DFT results

crystal; symmetry; system; theory; result
4H-silicon carbide; P6_3mc; oxygen–carbon complex (O_i–C_i), 4H structure, spin-1/2 center with net charge -1 and roughly Cs symmetry; r²SCAN on HSE06 geometries; "total carbon spin population 0.82 electrons; total oxygen spin population 0.00 electrons; total silicon spin population 0.18 electrons"
carbon; Fd-3m; chlorine on a lattice site (ClC), charge -1, spin 1, about C2v symmetry; r²SCAN on HSE06 geometries; "total carbon spin population 1.65 electrons; total chlorine spin population 0.35 electrons"
monoclinic hafnia; -; substitutional carbon impurity at the oxygen site (CO), defect charge +1, S = 1/2, O position (3 × Hf, d_avg = 2.08 Å), ~C1 point symmetry; DD-PBE0 on HSE06 geometries; "total carbon spin population 0.72 electrons; total hafnium spin population 0.07 electrons; total oxygen spin population 0.21 electrons"
beta-silicon nitride; P6_3/m; oxygen–carbon complex (O_i–C_N), defect charge +2, S = 1/2, N position (3 × Si, d_avg = 1.73 Å), ~C1 point symmetry; DD-PBE0 on HSE06 geometries; "total carbon spin population 0.70 electrons; total nitrogen spin population 0.17 electrons; total oxygen spin population 0.05 electrons; total silicon spin population 0.08 electrons"
alpha-quartz silicon dioxide; -; gallium–carbon complex (GaSi–CSi), 0 charge state, S = 1/2, symmetry close to C1; DD-PBE0 on HSE06 geometries; "total carbon spin population 0.00 electrons; total gallium spin population 0.00 electrons; total oxygen spin population 1.00 electrons; total silicon spin population 0.00 electrons"
silicon; -; carbon–antimony complex (C_i–Sb_Si), q = 0, S = 1/2, approximate Cs symmetry; r²SCAN on HSE06 geometries; "total carbon spin population 0.01 electrons; total antimony spin population 0.03 electrons; total silicon spin population 0.96 electrons"